Calculated properties

crystal  space group  system  method  remark  result  observed
MnP-type NiSi(100) slab  #62  d_slab = 5.1 Å  DFT (PBE)  -  D(E) averaged from about 0.2 eV below to about 0.2 eV above E_F 0.739 states/eV per atom  -
CoCu(001) slab  #10  d_slab = 18.2 Å  DFT (PBE)  -  D(E) averaged from about 0.2 eV below to about 0.2 eV above E_F 0.843 states/eV per atom; spin polarisation near the Fermi level -62.55 %; largest on-site spin moment 1.675 μB  -
TaNb2C3  #71  -  r2SCAN meta-GGA  -  D(E) averaged from about 0.2 eV below to about 0.2 eV above E_F 0.322 states/eV per atom  -
CuAl2-type FeGe2  -  -  r2SCAN meta-GGA  not the ground state  D(E) averaged from about 0.2 eV below to about 0.2 eV above E_F 0.362 states/eV per atom; spin polarisation near the Fermi level -3.72 %; largest on-site spin moment 1.699 μB  ordered moment = 1 μB (for Fe, 4.2 K, approximate)
LaAu(010) slab  #63  d_slab = 11.4 Å  DFT (PBEsol)  -  D(E) averaged from about 0.2 eV below to about 0.2 eV above E_F 1.024 states/eV per atom  -
NiFe  R-3m  -  DFT (PBE)  -  D(E) averaged from about 0.2 eV below to about 0.2 eV above E_F 0.891 states/eV per atom; Fermi velocity averaged over the Fermi surface 3.499 10⁵ m/s; spin polarisation near the Fermi level -50.04 %; largest on-site spin moment 2.417 μB  Fe0.5Ni0.5 (alloy, Fm-3m): ordered moment = 2.6 μB (for Fe, neutron diffraction and magnetometry)
rhombohedral Bi  -  -  DFT (PBEsol)  doubtful: the k-mesh, or the interpolation on it, may be too coarse  D(E) averaged from about 0.2 eV below to about 0.2 eV above E_F 0.046 states/eV per atom  -
Li5In4  #164  -  r2SCAN meta-GGA  -  D(E) averaged from about 0.2 eV below to about 0.2 eV above E_F 0.156 states/eV per atom  -
NiSn(010) slab  #62  d_slab = 9.5 Å  DFT-LDA  -  D(E) averaged from about 0.2 eV below to about 0.2 eV above E_F 0.531 states/eV per atom  -
ordered Sn0.25Si0.25Ge0.5  #156  -  WC  -  D(E) averaged from about 0.2 eV below to about 0.2 eV above E_F 0.071 states/eV per atom  -
orthorhombic PtSi(100) slab  #62  d_slab = 5.6 Å  DFT-LDA  -  D(E) averaged from about 0.2 eV below to about 0.2 eV above E_F 0.551 states/eV per atom  -
VSnSe4  P2/m  sheet, 2 layers  vdW-DF-cx  -  D(E) averaged from about 0.2 eV below to about 0.2 eV above E_F 0.495 states/eV per atom; spin polarisation near the Fermi level 45.39 %; largest on-site spin moment 0.891 μB  -